Calculated properties

r²SCAN+rVV10 predicts that Pm-3n W(100) on Fm-3m Cu(100) has a separation work of 4.77 J/m^2, a smallest cross-interface atomic separation of 2.48 Å and a work function of W minus that of Cu of 0.552 eV.

r²SCAN+rVV10 predicts that hexagonal ScAl3C3 (0001)/hexagonal InGaO3 (10-10), fit 2 has a separation work of 2.56 J/m^2, a smallest cross-interface atomic separation of 2.04 Å and an interfacial dipole energy of -1.67 eV.

r²SCAN+rVV10 predicts that bcc Li (110)/tetragonal Ti4O5 (001), fit 2 has a separation work of 1.63 J/m^2, a smallest cross-interface atomic separation of 1.89 Å and a work function of Li minus that of Ti4O5 of 1.18 eV.

r²SCAN+rVV10 gives L12 Ni3Si (100)/cubic TaN (100) a separation work of 3.55 J/m^2, a smallest cross-interface atomic separation of 2.08 Å and a work function of Ni3Si minus that of TaN of 1.87 eV.

r²SCAN+rVV10 predicts that tetragonal Cu2ZnGeSe4 (001)/monoclinic HfSe3 (001) has a separation work of 0.380 J/m^2, a smallest cross-interface atomic separation of 2.41 Å and an interfacial dipole energy of -0.210 eV.

r²SCAN+rVV10 gives F-43m AlP(100) on I4/mmm Bi2O2Te(112), fit 3 a separation work of 1.56 J/m^2, a smallest cross-interface atomic separation of 1.76 Å and an interfacial dipole energy of 0.674 eV.

r²SCAN+rVV10 predicts that Heusler Co2MnSn (111)/cubic La (111) has a separation work of 3.71 J/m^2, a smallest cross-interface atomic separation of 2.30 Å and a work function of Co2MnSn minus that of La of 0.712 eV.

r²SCAN+rVV10 gives body-centered tetragonal In (001)/β-W (100) a separation work of 2.94 J/m^2, a smallest cross-interface atomic separation of 2.79 Å and a work function of In minus that of W of -0.488 eV.

r²SCAN+rVV10 predicts that Cmcm SnSe(010) on Pbam PbZrO3(001) has a separation work of 0.904 J/m^2, a smallest cross-interface atomic separation of 2.30 Å and an interfacial dipole energy of 0.596 eV.

r²SCAN+rVV10 predicts that I4mm Pb2ZrTiO6(110) [perovskite (100)] on R-3 CaSnO3(01-12) has a separation work of 2.55 J/m^2, a smallest cross-interface atomic separation of 1.93 Å and an interfacial dipole energy of 0.351 eV.

r²SCAN+rVV10 predicts that C2/m Sb2AsS2(20-1) on Pnma Sb2S3(100) has a separation work of 0.348 J/m^2, a smallest cross-interface atomic separation of 3.11 Å and an interfacial dipole energy of -0.122 eV.

r²SCAN+rVV10 gives orthorhombic SiS2 (010)/trigonal MgAl2C2 (0001) a separation work of 0.232 J/m^2, a smallest cross-interface atomic separation of 3.02 Å and an interfacial dipole energy of -0.264 eV.

r²SCAN+rVV10 gives P63/mcm Ti5Si3(10-10) on R32 Ni3S2(21-31) a separation work of 3.32 J/m^2, a smallest cross-interface atomic separation of 2.21 Å and a work function of Ti5Si3 minus that of Ni3S2 of -1.39 eV.

r²SCAN+rVV10 gives cubic Yb (110)/orthorhombic PtSi (101), fit 2 a separation work of 3.08 J/m^2, a smallest cross-interface atomic separation of 2.82 Å and a work function of Yb minus that of PtSi of -2.24 eV.

r²SCAN+rVV10 predicts that scheelite-type SrZnF4 (001)/tetragonal BaSrTi2O6 (110) [perovskite (100)] has a separation work of 1.45 J/m^2, a smallest cross-interface atomic separation of 1.96 Å and an interfacial dipole energy of 0.864 eV.

r²SCAN+rVV10 gives C15 NdMg2 (110)/bcc Mo (110) a separation work of 2.91 J/m^2, a smallest cross-interface atomic separation of 2.71 Å and a work function of NdMg2 minus that of Mo of -1.51 eV.

r²SCAN+rVV10 predicts that rhombohedral AlF3 (01-12)/trigonal Ge2As2Te5 (0001) has a separation work of 0.212 J/m^2, a smallest cross-interface atomic separation of 3.09 Å and an interfacial dipole energy of 0.202 eV.

r²SCAN+rVV10 gives cubic VN (100)/cubic Cs2PbCl6 (100) (remark: this method failed a lab check: work of separation) a separation work of 0.379 J/m^2.

r²SCAN+rVV10 predicts that Fm-3m ErAs(100) on Pm-3n Mo3Si(110) has a separation work of 2.63 J/m^2, a smallest cross-interface atomic separation of 2.46 Å and a work function of ErAs minus that of Mo3Si of 0.152 eV.

r²SCAN+rVV10 predicts that fcc Al (100)/tetragonal Ca2ZnN2 (001) (remark: this method failed a lab check: work of separation) has a separation work of 1.15 J/m^2.

r²SCAN+rVV10 predicts that P4/mbm Hf3Ge2(110) on Pm-3m CuAu3(111) has a separation work of 3.39 J/m^2, a smallest cross-interface atomic separation of 2.29 Å and a work function of Hf3Ge2 minus that of CuAu3 of -0.678 eV.

r²SCAN+rVV10 gives orthorhombic CaZrO3 (010)/cubic GeTe (110) a separation work of 0.680 J/m^2, a smallest cross-interface atomic separation of 1.88 Å and an interfacial dipole energy of -1.23 eV.

r²SCAN+rVV10 predicts that P2/c MgWO4(110) on Ia-3 In2O3(110) has a separation work of 1.99 J/m^2, a smallest cross-interface atomic separation of 1.96 Å and an interfacial dipole energy of 0.906 eV.

r²SCAN+rVV10 predicts that an Ag (111)/Ti-terminated Ti3AlC2 (0001) (312 MAX type) stack has an ideal work of separation (W_sep) of 3.23 J/m^2, a work of adhesion (limited to the metal's work of cohesion) of 2.48 J/m^2, a wetting angle θ of 0 ° and an interfacial spacing d of 2.44 Å.

r²SCAN+rVV10 gives R-3m GaGeTe(0001) on P63/mmc MoTe2(0001) a separation work of 0.241 J/m^2, a smallest cross-interface atomic separation of 3.94 Å and an interfacial dipole energy of -0.0381 eV.

r²SCAN+rVV10 predicts that Pm-3m SrZrO3(100) on F-43m InP(100), fit 2 has a separation work of 1.28 J/m^2, a smallest cross-interface atomic separation of 2.11 Å and an interfacial dipole energy of -0.659 eV.

r²SCAN+rVV10 predicts that tetragonal CoSn2 (100)/bcc Mo (100), fit 4 has a separation work of 2.96 J/m^2, a smallest cross-interface atomic separation of 2.65 Å and a work function of CoSn2 minus that of Mo of 0.396 eV.

r²SCAN+rVV10 predicts that hexagonal MgB2 (10-10)/β-Mg2V2O7 (001) (remark: this method failed a lab check: work of separation) has a separation work of 1.98 J/m^2.

r²SCAN+rVV10 gives cubic ZnGa2O4 (110)/monoclinic BaBiO3 (10-1) a separation work of 1.79 J/m^2, a smallest cross-interface atomic separation of 1.88 Å and an interfacial dipole energy of 1.21 eV.

r²SCAN+rVV10 predicts that P21/m HfTe3(10-1) on I-42d AgAlTe2(101) (remark: this method failed a lab check: work of separation) has a separation work of 0.368 J/m^2.

r²SCAN+rVV10 gives a Ru (0001)/ZrO2 (110) (polar orthorhombic hafnia structure) stack (remark: this method failed a lab check: a work of adhesion's change between two substrates) an ideal work of separation (W_sep) of 1.94 J/m^2, a work of adhesion (limited to the metal's work of cohesion) of 1.94 J/m^2 and a wetting angle θ of 114 °.

r²SCAN+rVV10 gives trigonal Ge2As2Te5 (0001)/rhombohedral Bi2Se3 (0001) a separation work of 0.329 J/m^2, a smallest cross-interface atomic separation of 3.74 Å and an interfacial dipole energy of -0.171 eV.